the insertion NiCl2(g) + SiHCl(g) → Ni(SiHCl2)Cl(g) was studied in ωB97X-D3(BJ) (remark: an atom bridges the metal and another atom in the product), where its entropy of reaction at 298 K and 1 bar equals -158.3 J/(mol K) and its zero-point vibrational energy contribution to the heat of reaction equals 11.4 kJ/mol.

Within ωB97X-D3(BJ), the gas-phase reaction MoCl5 + Si(OH)(NH2)3 → Mo(OSi(NH2)3)Cl4 + HCl (second reactant: a molecular model of a silanol on nitride; surface modeled: silicon nitride) (remark: the new group bends back onto the metal, which a surface may not allow) is found to have an entropy of reaction at 298 K and 1 bar of -55.2 J/(mol K) and a zero-point vibrational energy contribution to the heat of reaction of -4.8 kJ/mol.

Within ωB97X-D3(BJ), the gas-phase oxidative addition of CH4 to IrCl(CO)2 to form IrH(CH3)Cl(CO)2 is found to have an entropy of reaction at 298 K and 1 bar of -132.1 J/(mol K) and a zero-point vibrational energy contribution to the heat of reaction of 1.2 kJ/mol.

the gas-phase ligand exchange AlH2F + SiH4 → AlH3 + SiH3F was studied in ωB97X-D3(BJ), where its entropy of reaction at 298 K and 1 bar equals 0.1 J/(mol K) and its zero-point vibrational energy contribution to the heat of reaction equals -1.9 kJ/mol.

Within ωB97X-D3(BJ), the gas-phase protolysis Ta(CH3O)5 + HCl → Ta(CH3O)4Cl + CH3OH is found to have an entropy of reaction at 298 K and 1 bar of 10.1 J/(mol K) and a zero-point vibrational energy contribution to the heat of reaction of 12.0 kJ/mol.

the protonolysis reaction Ga(C2H5)3(g) + CH3SH(g) → Ga(C2H5)2(CH3S)(g) + C2H6(g) was studied in ωB97X-D3(BJ), where its entropy of reaction at 298 K and 1 bar equals -13.0 J/(mol K) and its zero-point vibrational energy contribution to the heat of reaction equals 9.8 kJ/mol.

Within ωB97X-D3(BJ), the gas-phase protolysis SiH(N(CH3)2)3 + HBr → SiBr(N(CH3)2)3 + H2 is found to have an entropy of reaction at 298 K and 1 bar of -20.3 J/(mol K) and a zero-point vibrational energy contribution to the heat of reaction of -7.0 kJ/mol.

Within ωB97X-D3(BJ), the gas-phase protolysis IrCp(CO)2 + HCl → IrCl(CO)2 + CpH is found to have an entropy of reaction at 298 K and 1 bar of 39.4 J/(mol K).